Calculated properties

La$_4$O$_4$SeS (No. 12) by DFT-PBE => computed smallest direct gap 2.81 eV
InNa$_5$S$_4$ (No. 18) by DFT-r2SCAN => ρ$_{calc}$ 2.44 g/cm^3, cohesive energy of the solid 3.16 eV atom⁻¹
ReTiBa$_2$O$_6$ (No. 123) by r²SCANh => E$_{form}$ -2.90 eV atom⁻¹
CoAs (No. 62) by DFT-PBE => maximum local moment m$_{max}$ 0.27 Bohr magnetons, magnetization 0.11 T, Fermi-level spin polarization magnitude 23 %, energy of the lowest non-ferromagnetic order relative to the ferromagnetic state 2 meV per magnetic atom
CaNa$_2$GeO$_4$ (No. 121) by DFT-r2SCAN => ρ$_{calc}$ 3.12 g/cm^3, energy relative to competing phases 73 meV per atom, cohesive energy of the solid 4.64 eV atom⁻¹
GaRh$_6$Li (No. 65) by DFT-PBE => E$_{form}$ -0.21 eV atom⁻¹
Lu2Pd4ZnIn (P4/mmm) by DFT-PBE => E$_{form}$ -0.77 eV atom⁻¹
BaZnSe$_2$O$_6$ (No. 148) by DFT-PBE => computed VBM–CBM gap 4.13 eV [experiment: BaZnSe2O6 (phase not stated): optical gap 3.8 eV (monoclinic)]
double perovskite OsNiBa$_2$O$_6$ by DFT-HSE06 => Heyd–Scuseria–Ernzerhof (HSE06) energy gap E$_g$ 0.83 eV
SnIn$_5$Np$_2$ (No. 123) by DFT-r2SCAN => maximum local moment m$_{max}$ 3.83 Bohr magnetons, magnetization 0.00 T, Fermi-level spin polarization magnitude 0.0 %, energy of the lowest non-ferromagnetic order relative to the ferromagnetic state -30 meV per magnetic atom
KH$_2$SeI (No. 51) by rev-vdW-DF2 => E$_{form}$ -0.54 eV atom⁻¹
GaInMgTe$_4$ (No. 82) by DFT-r2SCAN => magnetic moment 0.00 μB per atom
Tm3Pd4Ge4 (Immm) by DFT-PBE (remark: 4f moments left out) => magnetic moment 0.00 μB per atom
B33 HfPt (Cmcm) by DFT-PBE => magnetic moment 0.00 μB per atom
TaCsO$_3$ (No. 160) by DD-r²SCANH with spin-orbit coupling => DD-r2SCANH minimum direct gap minus fundamental gap 0.18 eV
Nb$_6$CsI$_{11}$ (No. 182) by r²SCAN+rVV10 (remark: the magnetic order is undecided) => maximum local moment m$_{max}$ 0.57 Bohr magnetons, magnetization 0.00 T, energy of the lowest non-ferromagnetic order relative to the ferromagnetic state -7 meV per magnetic atom
CoOs$_2$Ge (No. 140) by DFT-r2SCAN => volume 13.6 Å³/atom
SnGa$_2$BaSe$_6$ (No. 1) by r²SCAN+rVV10 => ρ$_{calc}$ 5.22 g/cm^3, energy relative to competing phases 25 meV per atom, cohesive energy of the solid 3.80 eV atom⁻¹ [experiment: SnGa2BaSe6 (trigonal, R3): density 5.253 g/cm³ (153 K, X-ray density)]
NbMnBa$_4$O$_8$ (No. 65) by r²SCAN+U => maximum local moment m$_{max}$ 3.39 Bohr magnetons, magnetization 0.00 T, energy of the lowest non-ferromagnetic order relative to the ferromagnetic state -3 meV per magnetic atom
Ga$_3$BeSbTe$_4$ (No. 1) by DFT-r2SCAN => ρ$_{calc}$ 5.38 g/cm^3, energy relative to competing phases 19 meV per atom, cohesive energy of the solid 3.04 eV atom⁻¹
RbFeBr3 (I4/mcm) by DFT-r2SCAN => volume 29.0 Å³/atom
Li2Sr2Ni2N3 (I4/mmm) by DFT-r2SCAN => ρ$_{calc}$ 3.97 g/cm^3, energy relative to competing phases 15 meV per atom, cohesive energy of the solid 3.95 eV atom⁻¹, electronic density of states at the Fermi level N(E$_F$) 0.26 per eV per atom
IrW$_2$B$_6$ (No. 12), spin-restricted by DFT-r2SCAN => shear modulus G 222 GPa, Young's modulus 538 GPa
CuIr$_5$Ta$_2$ (No. 123) by DFT-PBE => magnetic moment 0.00 μB per atom
ScMg2Ni (Cmcm) by DFT-PBE => volume 19.2 Å³/atom
Bi$_3$GdO$_4$Cl$_4$ (No. 25) by r²SCAN+D3 => maximum local moment m$_{max}$ 6.88 Bohr magnetons, magnetization 0.00 T, energy of the lowest non-ferromagnetic order relative to the ferromagnetic state -1 meV per magnetic atom
ZnScPO (No. 166) by r²SCAN+rVV10 => ρ$_{calc}$ 4.50 g/cm^3, energy relative to competing phases 85 meV per atom, cohesive energy of the solid 5.01 eV atom⁻¹
SnPbS$_2$ (No. 11) by DFT-r2SCAN => ρ$_{calc}$ 6.16 g/cm^3, energy relative to competing phases 14 meV per atom, cohesive energy of the solid 3.56 eV atom⁻¹ [experiment: SnPbS2 (teallite, Pnma): density 6.36 g/cm³ (measured specific gravity)]
Ga$_2$Ni$_5$Lu$_{12}$ (No. 44) by DFT-r2SCAN => E$_{form}$ -0.37 eV atom⁻¹
Ni$_2$LiNaF$_6$ (No. 7) by DFT-HSE06 => computed smallest direct gap 6.26 eV
AuCuMn$_4$ (No. 123) by DFT-r2SCAN => magnetic moment 0.00 μB per atom
BeCO$_3$ (No. 28) by PBE0 => magnetic moment 0.00 μB per atom